Simulation summary

Task: estimate the r²SCAN on r²SCAN+rVV10 geometries result for a surface Cu atom (bonded to H and 11 Cu; 1.0 Å below the adsorbate-free surface's top heavy atom) beside the adsorbed product of the step N2H4 → NHNH2* + H* (N2H4 dissociates at a bond to H) on pristine copper (110) substrate (surface coverage 0.93 nm⁻²) (remark: the product may have lower forms).
Answer: ground-state q_Bader(Cu) 0.08 e and Bader charge of Cu with the core hole (hole charge included) 0.60 e